Q: What does LAK give for cubic PbTiBa2O6 [Fm-3m, #225]?
A: The formation energy per atom is -2.7 eV atom⁻¹.

Q: What does DFT-LDA give for MgGe2HfO5 [P3m1] (remark: doubtful: it includes the strain energy of another functional's geometry)?
A: The formation energy per atom is -2.2 eV atom⁻¹.

Task: estimate the SevenNet-l3i5 (machine-learned potential) result for CsCl-type FeRh.
Answer: formation energy per atom -0.1 eV atom⁻¹

Q: What does MACE-MPA-0 (machine-learned potential) give for trigonal WMoS4 [P-3m1, #164] (remark: doubtful: it includes the strain energy of another functional's geometry)?
A: The formation energy per atom is -0.8 eV atom⁻¹.

Q: What does vdW-DF give for trigonal Sn2NiPt [P-3m1, #164]?
A: The formation energy per atom is -0.3 eV atom⁻¹.

Q: What does vdW-DF give for tetragonal SnMgO2 [P4mm, #99]?
A: The formation energy per atom is -1.9 eV atom⁻¹.

Q: What does GGA-PBEsol give for Cd3ZnSe4 [Pmc21]?
A: The formation energy per atom is -0.6 eV atom⁻¹.

Task: estimate the PET-OMat-S (machine-learned potential) result for FeGa2Te4 [P-42m] (remark: not the ground state).
Answer: formation energy per atom -0.2 eV atom⁻¹

Q: What does GGA-PBEsol give for tetragonal Sc2CuNaTe4 [P4/mmm, #123]?
A: The formation energy per atom is -0.8 eV atom⁻¹.

Task: estimate the MACE-MPA-0 (machine-learned potential) result for orthorhombic MoW2Si6 [C222, #21].
Answer: formation energy per atom -0.4 eV atom⁻¹

Task: estimate the DFT-LDA result for hexagonal Co3Mn [P63/mmc, #194] (remark: doubtful: it includes the strain energy of another functional's geometry).
Answer: formation energy per atom 0.0 eV atom⁻¹

Task: estimate the GGA-PBEsol result for orthorhombic FeMoWB2 [Cmmm, #65].
Answer: formation energy per atom -0.5 eV atom⁻¹

Task: estimate the GGA-PBE result for tetragonal HfZrSr2O6 [P4/mmm, #123].
Answer: formation energy per atom -3.3 eV atom⁻¹

Task: estimate the PW91 result for monoclinic LiNaGe2 [C2, #5] (remark: doubtful: it includes the strain energy of another functional's geometry).
Answer: formation energy per atom -0.1 eV atom⁻¹

Q: What does PBEsol+D3 give for tetragonal Na5ClBr4 [I4/mmm, #139]?
A: The formation energy per atom is -1.9 eV atom⁻¹.

Task: estimate the GGA-PBEsol result for orthorhombic GaInAsSb [Pmm2, #25] (remark: doubtful: it includes the strain energy of another functional's geometry).
Answer: formation energy per atom -0.1 eV atom⁻¹

Q: What does GGA-PBEsol give for LaAgW2O8 [C2/m]?
A: The formation energy per atom is -2.3 eV atom⁻¹.

In experiments on TiPbO3 (macedonite, P4mm), the formation enthalpy is -2.4847 eV/atom (298.15 K).
Q: What does GGA-PBE give for rhombohedral TiPbO3 [R32, #155]?
A: The formation energy per atom is -2.2 eV atom⁻¹.

Q: What does SevenNet-l3i5 (machine-learned potential) give for trigonal PbSi3C3Sn [P3m1, #156] (remark: doubtful: it includes the strain energy of another functional's geometry)?
A: The formation energy per atom is 0.0 eV atom⁻¹.

Task: estimate the MACE-MPA-0 (machine-learned potential) result for monoclinic SnHfP2Br2 [Pm, #6] (remark: doubtful: it includes the strain energy of another functional's geometry).
Answer: formation energy per atom -0.6 eV atom⁻¹

Task: estimate the DFT-LDA result for cubic Mo2CsO6 [Fd-3m, #227] (remark: doubtful: it includes the strain energy of another functional's geometry).
Answer: formation energy per atom -2.4 eV atom⁻¹

Q: What does DFT-LDA give for trigonal Ge2SbGaTe5 [P3m1, #156] (P3m1 configuration, 10% heteroatomic pairs) (remark: doubtful: it includes the strain energy of another functional's geometry)?
A: The formation energy per atom is 0.0 eV atom⁻¹.

Task: estimate the GGA-PBEsol result for rhombohedral Ga3AlMg2O8 [R-3m, #166].
Answer: formation energy per atom -2.5 eV atom⁻¹

Task: estimate the DFT-LDA result for orthorhombic AlInScN3 [Imm2, #44] (remark: doubtful: it includes the strain energy of another functional's geometry).
Answer: formation energy per atom -1.4 eV atom⁻¹